Simulation summary

Calculations on PdPO4·H2O in C2/c with r2SCAN meta-GGA yield a ΔHf of -1.39 eV per atom.

Calculations on Al2ScY in P4/mmm with r2SCAN meta-GGA yield a ΔHf of -0.45 eV per atom.

With r²SCAN+U, we obtain for AlF6NaV in P-31c a ΔHf of -3.40 eV per atom.

Calculations on FrMn5Se8 in C2/m with r2SCAN meta-GGA yield a ΔHf of -0.86 eV per atom.

With r2SCAN meta-GGA, we obtain for O14RhSi2Sr8 in C2 a ΔHf of -2.95 eV per atom.

Calculations on Mo2O4Zn in P1 with r²SCAN+U yield a ΔHf of -1.80 eV per atom.

With r2SCAN meta-GGA, we obtain for BiF5Mg in C2/c a ΔHf of -3.08 eV per atom.

Calculations on B2Cl8KTl in R-3 with r²SCAN+rVV10 yield a ΔHf of -1.41 eV per atom.